CuGdO2 (space group R-3m, no. 166); r2SCAN+U+rVV10; calculated band-gap energy: 3.3 eV
LiAsTeO6 (space group P-31c); HSE06 hybrid DFT; calculated band-gap energy: 4.7 eV
B1 CaPo; HSE06 hybrid DFT; calculated band-gap energy: 2.1 eV
Ga4SnSb2Se (space group I-42m); GW (G0W0@HSE06); calculated band-gap energy: 0.8 eV